First-principles data

1. clean InAs(001)-(2×4)β2, reaction In(CH3)3(g) → In(CH3)2* + CH3* (dissociative adsorption; In(CH3)2 goes to the As atom and CH3 to the In atom) at a threefold atom at the trench's edge and the dimer atom that it bears (bare In and bare As), 2.96 nm² slab cell: r2SCAN+rVV10 ZPE correction to the adsorption energy of the unreacted adsorbed state 0.02 eV, zero-point correction to ΔE_rxn, from the separated reactants to the product 0.04 eV
2. otherwise clean InN(112̄0) surface, reaction H2O(g) + CH3* → OH* + CH4(g) (exchange with a surface group; the molecule's H atom bonds to the surface group's C atom, and the rest of the molecule stays on the surface) at a surface In atom, neighbouring N site occupied by H, cell area 1.40 nm²: r2SCAN+rVV10 R(H-C) in the transition-state geometry, new bond 1.34 Å, R(O-H) in the transition-state geometry, bond broken 1.35 Å, R(In-C) in the transition-state geometry, bond broken 2.37 Å, lower bound on the TS imaginary frequency 1192 cm-1
3. dititanium nitride (Ti₂N) (P4₂/mnm, no. 136), (100) slab, anti-rutile-type structure, 19.7 Å slab, relaxed in the 1×1 cell, cut between atomic planes 0.46 Å apart, with Ti outermost on both sides, for the Ti atom 2.36 Å below the outermost atom: DFT-r2SCAN (remark: r2SCAN probably overstates the clean faces' magnetism) vertical shift from the bulk lattice site (positive towards the vacuum) -0.09 Å, magnitude of the lateral shift from the unrelaxed bulk position 0.12 Å, Bader charge 0.93 e, d_min(Ti-N) 2.078 Å, on-site magnetic moment m 0.13 μ_B
4. bare GaN (101̄0) substrate, C atom (in C6H18HfN3; bonded to 3 H and N; one of 6 alike) of the adsorbed product of the step Hf(NMe2)4 → Hf(NMe2)3* + NMe2*, adsorbed at a surface density of 1.01 × 10¹⁴ per cm²: PBEsol ΔSCF on r2SCAN+rVV10 geometries (remark: not checked against measurements; the product may have lower forms) C 1s CLS referenced to C bonded to 3 H and N in free Hf(NMe2)4, average of 8 like atoms 0.43 eV
5. α-quartz silica (P3₂21, no. 154), silicon monovacancy next to phosphorus replacing silicon (V_Si–P_Si), total magnetic moment 1 μB for q = 0 and 0 μB for q = -1, metastable configuration at q = 0: DFT-r2SCAN (remark: such energies were too low in their lab check) photon energy of vertical emission on electron capture at charge 0, if radiative 2.98 eV, vertical excitation energy from the defect level to the CBM, initial charge state -1 5.86 eV, Eem^vert (h⁺ capture, initial q = -1) 0.74 eV, vertical photoionization energy for hole emission from charge state 0 3.63 eV
6. gaseous Bi(SiH3), name: (silyl)bismuth: binary-encounter-Bethe (BEB) theory on G0W0 levels//ωB97X-D3(BJ) (remark: not checked against measurements) total electron ionization cross section at 70 eV 10.1 Å², total electron ionization cross section at 100 eV 9.08 Å², total electron ionization cross section at 200 eV 6.41 Å², total electron ionization cross section at 500 eV 3.44 Å², total electron ionization cross section at 1000 eV 2.01 Å²
7. O vacancy plus H close to the interface between monoclinic-phase HfO₂(001) and amorphous SiO₂, z = 0.6 Å into amorphous SiO₂, with z = 0 at interface 1: DFT-r2SCAN (remark: one site in one model; not checked against measurements) binding energy (positive if bound) relative to interstitial H 3.2 Å into the amorphous SiO2 (Fermi level at mid-gap of monoclinic HfO2) -0.99 eV
8. the reaction AlI3* → AlI2* + I* on Al/Ir-terminated IrAl(110) precovered with 4.9 I per nm², 1.02 nm² cell: harmonic transition-state theory on RPBE//rev-vdW-DF2 (remark: may be too fast, as any rise to the separated fragments isn't counted; the reactant is unbound in this method, so this means little) log10 kf(200 °C) in s⁻¹ 6.8, log10 kf(300 °C) in s⁻¹ 7.8, log10 kf(400 °C) in s⁻¹ 8.5
9. hexagonal boron nitride, oxygen replacing nitrogen next to magnesium replacing boron (O_N–Mg_B), at the measured lattice, charge +1, spin 1/2, about Cs symmetry, nucleus: Mg with 1 O at 1.95 Å and 3 N at 1.95 to 2.12 Å, part of the defect, 1.95 Å from the atom with the most spin: PBEsol on HSE06 geometries CQ(²⁵Mg) -10.5 MHz, local spin population from Voronoi analysis 0.004 electrons
10. polar orthorhombic (Pca21) Hf0.5Zr0.5O2 with Al on 6.25% of the cation sites and P on 6.25% of the cation sites, stress-free, one quasi-random Hf14Zr14Al2P2O64 cell, single domain, axis 1 the long one and 3 along the polarization as counted from fluorite: DFT-HSE06 (remark: not checked against measurements; functionals disagree widely) film piezoelectric modulus d33,f under substrate clamping, along c -3.06 pm/V
11. pristine Pt(111), ordered monolayer of the phosphonic acid C10H6F17O3P (R-PO(OH)2 → RPO3H* + ½ H2, R = 1H,1H,2H,2H-perfluorodecyl), 2.5 × 10¹⁴ molecules/cm², 1 per cell: optB88-vdW on rev-vdW-DF2 geometries (remark: not checked against measurements; noisy by about 0.05 eV) Φ_bare 5.99 eV
12. amorphous gallium zinc oxide with an atomic Ga:Zn ratio of 2:1, Ga atom (bonded to 4 O; 2.84 Å from the defect) at interstitial H (charge -1; as a hydroxyl; nearest metals Ga at 2.4 Å, Ga at 2.5 Å, Ga at 2.6 Å, Ga at 2.8 Å and Zn at 3.0 Å): DFT-r2SCAN (remark: not checked against measurements; a learned potential made the glass; metals trap two of the electrons; includes a lasting rearrangement of the glass; without the cell's charged background, about 0.2 eV higher per unit of positive charge; with the core hole its sign may differ) initial-state Ga 1s core-level shift (CLS) from the mean Ga binding energy in the defect-free film 0.31 eV, initial-state chemical shift of the Ga 1s XPS binding energy from the same atom's defect-free value -0.01 eV
13. aqueous silicon–hydrogen bond oxidation in the SiH(SiH₃)₂–H cluster model of Si with HO₂⁻ as the oxidant, 2 additional explicit water molecules, 1 M etchant, stepwise oxidation: LC-ωPBE-D3(BJ)/SMD//B3LYP-D4 (remark: this method missed its lab check) ΔGRC relative to isolated reactants (T = 25 °C) 33.0 kJ mol⁻¹, ΔG of TS1 for Si-O bond formation at 25 °C with respect to the separate reactants 38.5 kJ mol⁻¹, ΔG of the adduct intermediate with respect to the separate reactants at 25 °C 37.9 kJ mol⁻¹, G_rel of TS2 (H–O formation + Si–H scission + O–O scission + H transfer, 25 °C, zero at isolated reactants) 112.2 kJ mol⁻¹, relative Gibbs energy of the post-reaction complex (25 °C, separated reactants as zero) -408.8 kJ mol⁻¹
14. C (Fd-3m), Be on C's site next to Ge on C's site, charge -1, spin 1/2, about C3v symmetry, nucleus: C with 3 C at 1.51 to 1.52 Å and 1 Ge at 1.80 Å, 1.8 Å from the atom with the most spin, mean of 3 alike: DD-PBE0 on HSE06 geometries ¹³C isotropic hyperfine parameter a_iso 10.4 MHz, dipolar part of the ¹³C hyperfine interaction, (A∥ − A_iso)/2 2.94 MHz, local spin population from Voronoi analysis 0.025 electrons
15. gaseous P(NH2)(OtBu)2, name: aminobis(tert-butoxy)phosphine: binary-encounter-Bethe (BEB) theory on G0W0 levels//ωB97X-D3(BJ) (remark: not checked against measurements) total electron ionization cross section at 70 eV 33.1 Å², total electron ionization cross section at 100 eV 32.4 Å², total electron ionization cross section at 200 eV 25.8 Å², total electron ionization cross section at 500 eV 15.2 Å², total electron ionization cross section at 1000 eV 9.21 Å²
16. migration of iridium in the plane of the coincidence interface between Rh(111) and the Ti-terminated (111) face of TiN, coincidence-site match of 16:13 surface cells, θ = 13.9°, TiN strain -0.4%, -0.4%: DFT-PBEsol (remark: the same calculation in r2SCAN missed its lab check; an idealized interface; metastable, as the host can rebuild around the defect) energy of substitutional Ir paired with an Rh-site vacancy, relative to the lowest-energy Ir state there 1.49 eV
17. CHCCHCC adsorbed on Al/Co-terminated CoAl(110) precovered with 14.3 Al per nm², 0.91 nm² cell: RPBE//rev-vdW-DF2 (remark: the same calculation in rev-vdW-DF2 missed its lab check on clean surfaces; the surface itself rearranges) formation energy ΔEf with respect to gaseous CH₄ and H₂ 8.74 eV, change in E_ads with respect to the pristine surface (positive = less strongly bound) 1.16 eV
18. H-terminated Si(100)-(2×1) with one H per dimer atom, reaction Si-H* + Al2Me6 → Si-Al2Me5* + CH4 (ligand exchange on a hydrogen-ended surface), periodic cell with a 1.18 nm² cross section: HSE06-D3(BJ)//r2SCAN+rVV10 (remark: its k-points omit Γ, so the gap may be too wide) calculated pre-reaction bandgap of the thin slab with surface states included 2.12 eV, slab HOMO energy vs. vacuum before reaction -5.50 eV, pre-reaction slab LUMO (vs. vacuum) -3.38 eV, calculated thin-slab band gap including surface states at the transition state 2.11 eV, calculated band gap of the thin slab after the reaction step (surface states included, any gas-phase product removed) 2.13 eV, highest occupied level of the slab relative to the vacuum level after the reaction and removal of any gaseous product -5.18 eV
19. layered hexagonal (held flat) ZnO with Be on 25% of the cation sites, clamped to the wurtzite phase's (0001) plane at +1% biaxial strain, one quasi-random Zn36Be12O48 cell: DFT (LDA) (remark: not checked against measurements) lattice parameter a 3.085 Å, c-axis lattice constant 4.844 Å
20. unimolecular decomposition of SbH₂(NiPr₂)(g) to SbH(NiPr₂)(g) and H(g): r2SCAN-D4//ωB97X-D3(BJ) (remark: not checked against measurements) BDE at 0 K 2.48 eV
21. P21/c monoclinic phase of Hf₀.₅Zr₀.₅O₂ with Ho dopants at 18.8% of cation sites and charge-neutralizing O vacancies at 4.69% of sites, fully relaxed, single Hf₁₃Zr₁₃Ho₆O₆₁ SQS: r2SCAN+rVV10 average dynamical charge of Ho, Born (transverse) 3.88 e, average dynamical charge of Hf, Born (transverse) 5.13 e, average dynamical charge of Zr, Born (transverse) 5.11 e, average dynamical charge of O, Born (transverse) -2.56 e
22. amorphous In-Ga-Zn-O (In:Ga:Zn = 3:1:1), O atom (bonded to 3 In and 1 Ga; 2.87 Å from the defect) at an O vacancy (charge 0; the missing O was bonded to 4 In; nearest metals In at 1.8 Å, In at 2.1 Å, In at 2.4 Å, In at 2.6 Å and In at 3.8 Å): DFT-r2SCAN (remark: not checked against measurements; a learned potential made the glass; with the core hole its sign may differ) initial-state O 1s core-level shift (CLS) from the mean O binding energy in the defect-free film 0.92 eV, initial-state chemical shift of the O 1s XPS binding energy from the same atom's defect-free value 0.29 eV
23. amorphous indium zinc oxide with an atomic In:Zn ratio of 5:1, In atom (bonded to 6 O at 2.06 to 2.30 Å), melt-quench model no. 6, without defects: LAK on r2SCAN geometries (remark: such values missed their lab check, which had only other elements; a learned potential made the glass) ¹¹⁵In NMR quadrupolar coupling parameter C_Q -142 MHz
24. cubic yttrium oxide (Ia3̄, no. 206), nitrogen replacing oxygen next to nitrogen replacing oxygen (N_O–N_O), charge -1, spin 1/2, about C2 symmetry, nucleus: Y with 5 O at 2.25 to 2.35 Å and 1 N at 2.35 Å, 2.35 Å from the atom with the most spin, mean of 2 alike: DD-PBE0 on HSE06 geometries (remark: this charge is never the stable one; the isotropic part lacks core polarization) isotropic part of the ⁸⁹Y hyperfine tensor -28.5 MHz, anisotropic ⁸⁹Y hyperfine parameter b (A∥ = a + 2b) -5.09 MHz
25. rutile SnO2 (P42/mnm), N on O's site next to Zn on Sn's site, charge +2, spin 1/2, about C1 symmetry, nucleus: Sn with 6 O at 1.99 to 2.26 Å, 3.17 Å from the atom with the most spin: DFT-HSE06 (remark: the isotropic part lacks core polarization) A(¹¹⁹Sn) principal value (smallest in magnitude) -154 MHz, intermediate-magnitude principal value of the ¹¹⁹Sn hyperfine tensor -155 MHz, largest-magnitude ¹¹⁹Sn A-tensor principal component -204 MHz
26. the reaction HCOOH* → CHOH* + O* on Ru(0001) precovered with 1.3 (Cp) per nm², 1.59 nm² cell: optB88-vdW//rev-vdW-DF2 (remark: the same calculation in rev-vdW-DF2 missed its lab check on clean surfaces' barriers) activation energy from the adsorbed reactant 0.82 eV
27. amorphous In-Ga-Zn-O (In:Ga:Zn = 1:3:6), Zn atom (bonded to 4 O; 3.69 Å from the defect) at an O vacancy holding one H (charge +1; as H on metal; the missing O was bonded to 1 In, 1 Ga and 2 Zn; nearest metals Zn at 1.9 Å, Zn at 2.0 Å, Ga at 2.4 Å, In at 2.4 Å and Zn at 2.9 Å): DFT-r2SCAN (remark: such values missed their lab check; a learned potential made the glass) ⁶⁷Zn quadrupole coupling C_Q (eQV_zz/h) 19.8 MHz, ηQ 0.41
28. Si(CH₃)₃-NHSiH₃ + HF₂⁻ + NH₄⁺ reaction (aqueous, Si-N cleavage, SiCN cluster model), 1 M pre-complexed etchant, +3 explicit H2O, direct reaction, no adduct formed: LC-ωPBE-D3(BJ)/SMD//B3LYP-D4 (remark: this method missed its lab check; ωB97M-V's Si-N barriers are far below those from measured etch rates) Gibbs energy of activation at 25 °C taken as the largest increase from the reactants or any preceding minimum 60.0 kJ mol⁻¹, log10 of the reaction rate per bond in 1/s from the Eyring equation at 25 °C with the preassociated etchant complex at 1 M 2.3
29. 2×1-reconstructed clean Ge(001), reaction H2S(g) → SH* + H* (dissociative adsorption) at neighbouring atoms of two dimers in one row (bare Ge and bare Ge), 2.56 nm² slab cell: RPBE//r2SCAN+rVV10 (remark: not checked against measurements) pre-reaction adsorption energy, negative when bound -0.26 eV, reaction energy relative to the separated reactants -0.84 eV
30. β-phase Si₃N₄(0001) at coverages of 6.0 NH₂ nm⁻² and 6.0 NH nm⁻², reaction B-N-H* + AlCl3 → B-N-AlCl2* + HCl (next cycle's ligand exchange; following N-H* + BCl3 → N-BCl2* + HCl and then N-BCl2* + NH3 → N-BCl(NH2)* + HCl and then N-BCl(NH2)* + NH3 → N-B(NH2)2* + HCl; the grafted B is bonded to one NH of the surface), periodic cell with a 1.50 nm² cross section: r2SCAN+rVV10 (remark: charges from the smooth valence density) effective Bader charge at the TS geometry of the N atom taking part in the reaction -1.82 e, effective Bader charge at the TS geometry of the H atom taking part in the reaction 0.47 e, effective Bader charge at the TS geometry of the Al atom taking part in the reaction 2.41 e, effective Bader charge at the TS geometry of the Cl atom taking part in the reaction -0.69 e
31. decomposition of Si₃H₈* to SiH₃SiH₂* + SiH₃* on t-MoSi₂(112) with Si termination and a precoverage of 4.0 N(CH₃)₂/nm², simulation cell of 1.24 nm² in the surface plane: rev-vdW-DF2 (remark: this method missed its lab check on clean surfaces' barriers; an adsorbed state may be short-lived; only an estimate, as no saddle converged) reverse activation barrier from the separately adsorbed products 1.95 eV
32. alpha-Al2O3 (R-3c), C on O's site next to La on Al's site, charge -1, spin 1/2, about C1 symmetry, nucleus: La with 7 O at 2.15 to 3.03 Å and 1 C at 2.32 Å, part of the defect, 2.32 Å from the atom with the most spin: PBEsol on HSE06 geometries local spin population from Voronoi analysis 0.102 electrons